Calculated properties

[GGA-PBE] Sc2V3Si3 (Amm2, no. 38): atomic volume = 15.3 Å³ per atom
[PET-OMat-S (machine-learned potential)] Ta5W2C7 (R-3m, no. 166), biaxially strained by +1.5% in the (0001) plane: atomic volume = 11.2 Å³ per atom
[SevenNet-l3i5 (machine-learned potential)] AuCo2Sn (P-6m2, no. 187): atomic volume = 17.1 Å³ per atom
[GGA-PBEsol] ordered Si0.5Sn0.5 (Pmma, no. 51), biaxially strained by -1.6% in the (001) plane: atomic volume = 26.1 Å³ per atom
[WC] B20 CoGe (P213), at 6 GPa: atomic volume = 11.7 Å³ per atom
[r²SCAN] MgCuH3F (Amm2): atomic volume = 9.9 Å³ per atom
[MACE-MPA-0 (machine-learned potential)] Ge2ZrTiO6 (P4/mmm): atomic volume = 13.4 Å³ per atom
[r²SCAN] Zn3Se2Te (P63mc, no. 186): atomic volume = 24.7 Å³ per atom
[DFT-LDA] ScBN2 (R32, no. 155), under 12 GPa: atomic volume = 9.8 Å³ per atom
[MACE-MPA-0 (machine-learned potential)] ordered MnAs0.25P0.75 (P-6m2, no. 187) (remark: doubtful: it relaxed to a cell whose proportions differ from the given one's by over 8%): atomic volume = 12.6 Å³ per atom
[PET-OMat-S (machine-learned potential)] ScRuAl2O6 (R3, no. 146): atomic volume = 10.0 Å³ per atom
[SevenNet-0 (machine-learned potential)] Y3In2Al3N8 (Cm), -1.6% biaxial strain in the (001) plane: atomic volume = 12.2 Å³ per atom